compound & system & theory & remark & isotropic hyperfine parameter a for ⁴⁷Ti [MHz] & titanium-47 axial hyperfine parameter b, defined by A∥ = a + 2b [MHz] \\
\hline
rutile (titanium dioxide) & (Al_Ti + Vac_O) complex, charge +2, spin 1/2, about C1 symmetry, nucleus: Ti with 6 O at 1.80 to 2.20 Å, 2.2 Å from the atom with the most spin & r2SCAN on HSE06 geometries & in a test radical the isotropic part was over 25% off the all-electron value & 3.07 & 0.22 \\